With r²SCAN, we obtain for the La_Hf–Ti_Hf pair in HfZrO4 (No. 7) (polar orthorhombic phase, Hf and Zr in alternate (001) planes, charge -1, atom: Ti with 7 O at 1.81 to 2.58 Å, part of the defect) a ground-state Bader charge of Ti of 2.30 e.
With r²SCAN, we obtain for a Ti atom (bonded to 3 O at 1.90 to 2.24 Å and 4 N at 2.01 to 2.64 Å; bonded to the added O; 0.5 Å outside the electrode's outer plane) at O on N's site (in the electrode's outer plane) in a stack of amorphous ZrO2 sandwiched between TiN(001) electrodes with 5.2 additional O atoms/nm² (remark: one small model of the interface) a ground-state Bader charge of Ti of 2.12 e.
With r²SCAN, we obtain for the Mg_In–Ti_In pair in bixbyite In2O3 (No. 206) (charge 0, on the In site with 6 O at 2.18 Å and the In site with 6 O at 2.13 to 2.23 Å, atom: Ti with 6 O at 1.90 to 2.16 Å, part of the defect) a ground-state Bader charge of Ti of 2.30 e.
Calculations on a Ti atom (in C9H21O3Ti; bonded to 3 O, and to Si of the surface) of the adsorbed product of the step Si-H* + Ti(OiPr)4 → Si-Ti(OiPr)3* + iPrOH on H/Si0.5Ge0.5(100)-(2×1) with two H per dimer, one on each atom (θ = 0.82 nm⁻²) with r2SCAN on r2SCAN+rVV10 geometries (remark: one random arrangement of the alloy; the product may have lower forms; less sure, as electrons probably drifted into a level that the hole pulls down) yield a Ti Bader charge (core-hole state, incl. hole charge) of 1.69 e and a ΔN_Bader of the adsorbate (core-hole state minus ground state, overestimates charge transfer) of 0.65.